DFT results

K2Nd2PaSe6 [C2/m] / r2SCAN+rVV10 / effective electron mass at 13° to the a* axis 1.2 m₀ / electron effective mass along [010] 1.4 m₀ / me* at 13° from c 1.6 m₀
C13H13BrF3NO5 [P-1] / r2SCAN+rVV10 / calculated band-gap energy 3.83 eV